Computed values

AuCu3-type Sn₃Yb; Ziman's formula (on r²SCAN's electron-phonon coupling, with PBEsol's spin-orbit correction); rise of the phonon-limited resistivity with temperature at 300 K in r2SCAN, with any correction for spin-orbit coupling: 0.342 % per K
HfTe (P4/nmm); Ziman's formula (on r²SCAN's electron-phonon coupling, with PBEsol's spin-orbit correction); rise of the phonon-limited resistivity with temperature at 300 K in r2SCAN, with any correction for spin-orbit coupling: 0.346 % per K
Pb₂Pt (I4/mcm); Ziman's formula (on r²SCAN's electron-phonon coupling, with PBEsol's spin-orbit correction); rise of the phonon-limited resistivity with temperature at 300 K in r2SCAN, with any correction for spin-orbit coupling: 0.336 % per K
B1 HfN, spin-orbit: if heavy; Ziman's formula (on r²SCAN's electron-phonon coupling, with PBEsol's spin-orbit correction); rise of the phonon-limited resistivity with temperature at 300 K in r2SCAN, with any correction for spin-orbit coupling: 0.399 % per K
NbTa₂C₂ (C2/c); Ziman's formula (on r²SCAN's electron-phonon coupling, with PBEsol's spin-orbit correction); rise of the phonon-limited resistivity with temperature at 300 K in r2SCAN, with any correction for spin-orbit coupling: 0.408 % per K
Nb2Sn (I4/mmm); Ziman's formula (on r²SCAN's electron-phonon coupling, with PBEsol's spin-orbit correction); rise of the phonon-limited resistivity with temperature at 300 K in r2SCAN, with any correction for spin-orbit coupling: 0.369 % per K
ZrHfN₂ (R3̄m); Ziman's formula (on r²SCAN's electron-phonon coupling, with PBEsol's spin-orbit correction); rise of the phonon-limited resistivity with temperature at 300 K in r2SCAN, with any correction for spin-orbit coupling: 0.409 % per K
Sn₂Ti₅C₃ (R3̄m); Ziman's formula (on r²SCAN's electron-phonon coupling, with PBEsol's spin-orbit correction); rise of the phonon-limited resistivity with temperature at 300 K in r2SCAN, with any correction for spin-orbit coupling: 0.433 % per K
Ba2Rh2Sn (C2/c); Ziman's formula (on r²SCAN's electron-phonon coupling, with PBEsol's spin-orbit correction); rise of the phonon-limited resistivity with temperature at 300 K in r2SCAN, with any correction for spin-orbit coupling: 0.342 % per K
Pd₃BaSb (Imma); Ziman's formula (on r²SCAN's electron-phonon coupling, with PBEsol's spin-orbit correction); rise of the phonon-limited resistivity with temperature at 300 K in r2SCAN, with any correction for spin-orbit coupling: 0.345 % per K
Hf₄KS₈ (R3̄m); Ziman's formula (on r²SCAN's electron-phonon coupling, with PBEsol's spin-orbit correction); rise of the phonon-limited resistivity with temperature at 300 K in r2SCAN, with any correction for spin-orbit coupling: 0.374 % per K
LaGeBi (Cmcm); Ziman's formula (on r²SCAN's electron-phonon coupling, with PBEsol's spin-orbit correction); rise of the phonon-limited resistivity with temperature at 300 K in r2SCAN, with any correction for spin-orbit coupling: 0.346 % per K
Ga₂Au₂Sr (P4/nmm); Ziman's formula (on r²SCAN's electron-phonon coupling, with PBEsol's spin-orbit correction); rise of the phonon-limited resistivity with temperature at 300 K in r2SCAN, with any correction for spin-orbit coupling: 0.342 % per K
B19 CdAu; Ziman's formula (on r²SCAN's electron-phonon coupling, with PBEsol's spin-orbit correction); rise of the phonon-limited resistivity with temperature at 300 K in r2SCAN, with any correction for spin-orbit coupling: 0.337 % per K
In₄IrBa (Pmma); Ziman's formula (on r²SCAN's electron-phonon coupling, with PBEsol's spin-orbit correction); rise of the phonon-limited resistivity with temperature at 300 K in r2SCAN, with any correction for spin-orbit coupling: 0.344 % per K
AlHf₃O (Cmcm); Ziman's formula (on r²SCAN's electron-phonon coupling, with PBEsol's spin-orbit correction); rise of the phonon-limited resistivity with temperature at 300 K in r2SCAN, with any correction for spin-orbit coupling: 0.377 % per K